DFT results

trigonal NbSi3C4 [P3m1]; PET-MAD-S 1.6 (machine-learned potential); bulk modulus K 207 GPa
NaCa2LaTi4O12 [P-42m], -0.8% biaxial strain in the (100) plane; rev-vdW-DF2; me* 0.66 m0
rhombohedral NbCuO3 [R-3]; DFT (PBE) (remark: doubtful); mh* (harmonic average over directions) 5.000 m0
beta-ZnNi [Pm-3m]; LAK; electronic density of states near the Fermi level (within about 0.2 eV) 0.598 states/eV per atom; mean Fermi speed 4.484 10⁵ m/s
MnP-type platinum monogermanide; DFT (LDA); longest Ge bond length in the first coordination shell 2.644 angstrom
cubic PtIrMo6 [Pm-3]; DFT (PBE); electronic density of states near the Fermi level (within about 0.2 eV) 1.270 states/eV per atom; arithmetic mean of the Voigt and Reuss shear moduli 91.26 GPa; Young's modulus E in the Hill approximation 246.4 GPa; elastic stiffness coefficient c11 492.2 GPa; elastic stiffness coefficient c12 164.2 GPa; elastic stiffness coefficient c44 60.32 GPa
Al4PAs2Sb [Pm], +2.4% uniaxial strain along [001]; hybrid DFT (HSE06); theoretical lowest direct band-gap energy E_dir 1.328 eV
monoclinic Zr2SiN4 [Pm]; DFT (PBEsol); atomic volume 15 Å^3/atom